Computed values

1. CaF11Nb2 [Ibam, No. 72]: r²SCAN (remark: has imaginary modes) maximum imaginary frequency in the phonon spectrum (given as negative) -38 cm⁻¹
2. BiGaCrO5 [C2/c]: r2SCAN+U (remark: has imaginary modes) maximum imaginary frequency in the phonon spectrum (given as negative) -214 cm⁻¹
3. indium oxyfluoride [Fddd, No. 70]: r²SCAN (remark: has imaginary modes) maximum imaginary frequency in the phonon spectrum (given as negative) -25 cm⁻¹, max. phonon frequency 618 cm⁻¹
4. AsBiF8 [P21/m, No. 11]: r2SCAN+rVV10 (remark: has imaginary modes) maximum imaginary frequency in the phonon spectrum (given as negative) -55 cm⁻¹, max. phonon frequency 774 cm⁻¹, highest zone-center longitudinal optical phonon frequency 774 cm⁻¹
5. CsF4H3 [R-3c, No. 167]: r²SCAN (remark: has imaginary modes) maximum imaginary frequency in the phonon spectrum (given as negative) -24 cm⁻¹, max. phonon frequency 3212 cm⁻¹
6. LiSe3ThTl [Cmcm, No. 63]: r2SCAN+rVV10 (remark: has imaginary modes) maximum imaginary frequency in the phonon spectrum (given as negative) -11 cm⁻¹, max. phonon frequency 420 cm⁻¹, highest zone-center longitudinal optical phonon frequency 420 cm⁻¹
7. MnO6Sr2Ta [C2/m, No. 12]: r2SCAN+U (remark: has imaginary modes) maximum imaginary frequency in the phonon spectrum (given as negative) -55 cm⁻¹, max. phonon frequency 837 cm⁻¹
8. B8Ir6Ta7 [P6/m, No. 175]: r²SCAN (remark: has imaginary modes) maximum imaginary frequency in the phonon spectrum (given as negative) -110 cm⁻¹, max. phonon frequency 715 cm⁻¹
9. cubic SRO: r²SCAN (remark: has imaginary modes) maximum imaginary frequency in the phonon spectrum (given as negative) -178 cm⁻¹
10. layered perovskite distrontium ruthenate [I4/mmm, No. 139]: r²SCAN (remark: has imaginary modes) maximum imaginary frequency in the phonon spectrum (given as negative) -124 cm⁻¹
11. BiF4In [I41/amd, No. 141]: r²SCAN (remark: has imaginary modes) maximum imaginary frequency in the phonon spectrum (given as negative) -139 cm⁻¹, max. phonon frequency 393 cm⁻¹
12. lanthanum disilicate [C2/m, No. 12]: r²SCAN (remark: has imaginary modes) maximum imaginary frequency in the phonon spectrum (given as negative) -17 cm⁻¹, max. phonon frequency 1079 cm⁻¹, highest zone-center longitudinal optical phonon frequency 1079 cm⁻¹
13. As3Cs2 [Fmmm, No. 69]: r2SCAN+rVV10 (remark: has imaginary modes) maximum imaginary frequency in the phonon spectrum (given as negative) -29 cm⁻¹, max. phonon frequency 291 cm⁻¹
14. pseudobrookite Ga2O5Ti: r²SCAN (remark: has imaginary modes) maximum imaginary frequency in the phonon spectrum (given as negative) -22 cm⁻¹, max. phonon frequency 871 cm⁻¹, highest zone-center longitudinal optical phonon frequency 867 cm⁻¹
15. Al2GeO5 [Pnnm, No. 58]: r²SCAN (remark: has imaginary modes) maximum imaginary frequency in the phonon spectrum (given as negative) -26 cm⁻¹, max. phonon frequency 1006 cm⁻¹
16. As2Sn2Te5 [P-3m1, No. 164]: r2SCAN+rVV10 (remark: has imaginary modes) maximum imaginary frequency in the phonon spectrum (given as negative) -55 cm⁻¹
17. CsCu3Er2S5 [Cmcm, No. 63]: r²SCAN (remark: has imaginary modes) maximum imaginary frequency in the phonon spectrum (given as negative) -57 cm⁻¹, max. phonon frequency 346 cm⁻¹, highest zone-center longitudinal optical phonon frequency 345 cm⁻¹
18. CuGaO8S2 [C2/m, No. 12]: r²SCAN (remark: has imaginary modes) maximum imaginary frequency in the phonon spectrum (given as negative) -50 cm⁻¹, max. phonon frequency 1272 cm⁻¹, highest zone-center longitudinal optical phonon frequency 1272 cm⁻¹
19. BaAg2SiTeSe3 [Cm]: r2SCAN+rVV10 (remark: has imaginary modes) maximum imaginary frequency in the phonon spectrum (given as negative) -11 cm⁻¹, max. phonon frequency 428 cm⁻¹, highest zone-center longitudinal optical phonon frequency 428 cm⁻¹
20. ordered Mg0.75Hg0.25 [P63/mmc, No. 194]: r²SCAN (remark: has imaginary modes) maximum imaginary frequency in the phonon spectrum (given as negative) -92 cm⁻¹, max. phonon frequency 306 cm⁻¹
21. tetragonal sodium tantalate: r²SCAN (remark: has imaginary modes) maximum imaginary frequency in the phonon spectrum (given as negative) -95 cm⁻¹, max. phonon frequency 962 cm⁻¹
22. Sr3Cu2RuO9 [P-3m1]: r²SCAN (remark: has imaginary modes) maximum imaginary frequency in the phonon spectrum (given as negative) -95 cm⁻¹
23. Cr3InS5 [C2/m, No. 12]: r²SCAN (remark: has imaginary modes) maximum imaginary frequency in the phonon spectrum (given as negative) -16 cm⁻¹, max. phonon frequency 385 cm⁻¹, highest zone-center longitudinal optical phonon frequency 380 cm⁻¹
24. Ga5MgO8 [F-43m, No. 216]: r²SCAN (remark: has imaginary modes) maximum imaginary frequency in the phonon spectrum (given as negative) -319 cm⁻¹